DFT results

According to DFT-PBEsol, HfTiPd₂Cd₂Zn₂ (Pmm2) (1/1 SL) has an average distance d_avg from Hf to the 12 nearest atoms of 2.928 Å.